Calculated properties

| crystal | space group | functional | result |
|---|---|---|---|
| Cs<sub>3</sub>Bi<sub>7</sub>Se<sub>12</sub> | Cm, No. 8 | r2SCAN+rVV10 | band centre from the valence band top (filled shells, Se 4p) -2.19 eV |
| tavorite-type Fe(SO<sub>4</sub>)F | P-1, No. 2 | r2SCAN+U | field gradient Vzz (S) -0.77 ×10²¹ V/m²; field gradient's asymmetry (S) 0.88; quadrupole coupling size (S) 1.28 MHz; highest NQR line (S) 0.720 MHz; field gradient Vzz (F) 11.0 ×10²¹ V/m²; field gradient's asymmetry (F) 0.26 |